First-principles data

[r²SCAN] orthorhombic Rb2HfO3 [Cmc21, orthorhombic]: net magnetic moment = 0.00 μB per atom
[r²SCAN] tetragonal Re5Al3 [P4/mmm, tetragonal] (remark: the magnetic order is undecided): net magnetic moment = 0.10 μB per atom
[r²SCAN+rVV10] MgSc2S4 thiospinel: net magnetic moment = 0.00 μB per atom
[r²SCAN+D4] Ge6S7 [Cmcm]: net magnetic moment = 0.00 μB per atom
[r²SCAN] cubic TiCrTc2 [Fm-3m, cubic]: net magnetic moment = 0.00 μB per atom
[r²SCAN] rhombohedral Gd3O3N [R3m, rhombohedral]: net magnetic moment = 0.00 μB per atom
[r²SCAN+rVV10] Cu2HgSiTe3Se [Cm]: net magnetic moment = 0.00 μB per atom
[r²SCAN] Li5Ag4Sb3 [P31m]: net magnetic moment = 0.00 μB per atom
[r²SCAN] cubic ScNb3N4 [Pm-3m, cubic]: net magnetic moment = 0.00 μB per atom
[r²SCAN+rVV10] trigonal MoTc [P-3m1, trigonal]: net magnetic moment = 0.00 μB per atom
[HSE] orthorhombic Zn3H2I4 [Fdd2, orthorhombic]: net magnetic moment = 0.00 μB per atom
[HSE] tetragonal Li2Cu4TiWTe8 [I-4m2, tetragonal]: net magnetic moment = 0.00 μB per atom